| formula | space group | case | theory | remark | ionization potential [eV] |
|---|---|---|---|---|---|
| Hf2TiSe6 | - | 2D sheet | rMS-RPBEl | - | 5.44 |
| monoclinic SrAgTaS4 (100) | No. 11 | t_film = 11.8 Å | WC | - | 5.80 |
| trigonal NaCuBrI (11-20) | No. 156 | t_film = 4.3 Å | DFT-PBEsol | - | 4.83 |
| RbCrCl3 | C2/c | (100) surface, 12.0 Å film | DFT-PBEsol | not the ground state | 3.44 |